Computed values

Task: estimate the DFT-HSE06 result for a Ga dangling bond (backed by three N) with added O near the interface of SiO2 on the polar faces of GaN (in the GaN, 0.6 Å away from interface 1 with SiO2, gallium face (0001)) (remark: one site in one model; a metastable level; a lower structure may be missing; the passivant also bonds to other atoms; a nearby site is lower; a lower state of another sort isn't counted; this method missed its lab check).
Answer: transition level above valence band of GaN (+1/0) 0.97 eV

Q: What does HISS give for oxygen vacancy (V_O) in the vicinity of the Al2O3/GaN(0001) interface (0.8 Å into amorphous Al2O3 from interface 1, Ga face (0001) of GaN against Al2O3, site bonded to 2 Al + 1 Ga) (remark: one site in one model; a metastable level in HSE06; the same calculation in HSE06 missed its lab check)?
A: The transition level above valence band of GaN (+1/0) is 2.29 eV.

Q: What does TASK give for V_N near the interfaces of Si3N4 on polar-terminated GaN (GaN(0001)/a-Si3N4, Ga face, interface 1, 1.2 Å into a-Si3N4, site coordinated by 1 Ga + 2 Si) (remark: one site in one model; one charge is only metastable; the glass itself may hold the carrier; the same calculation in HSE06 missed its lab check)?
A: The transition level above valence band of GaN (+3/+1) is 0.30 eV and the transition level above valence band of GaN (+2/+1) is -0.02 eV.

Q: What does HISS give for an N vacancy near the interface of pseudomorphic Al0.25Ga0.75N on GaN(0001) (3.6 Å into GaN from interface 2, N-polarity (000-1) face of GaN touching Al0.25Ga0.75N, 4 bonds to Ga) (remark: one site in one model; the same calculation in HSE06 missed its lab check)?
A: The transition level above valence band of GaN (+3/+1) is 0.89 eV, the transition level above valence band of GaN (+1/0) is 3.58 eV and the transition level above valence band of GaN (0/-1) is 3.64 eV.